Within PET-MAD-S 1.6 (machine-learned potential), chalcopyrite CdSiAs2 (I-42d) (+1% biaxial strain in the (100) plane) is found to have a cell volume per atom of 24 Å3/atom.
AgCd2InS4 (I-42m) (-4.5% biaxial strain in the (001) plane, other dimensions held) was studied in HSE06 hybrid DFT, where its lowest zone-center optical phonon frequency (negative if imaginary) equals 28.46 1/cm.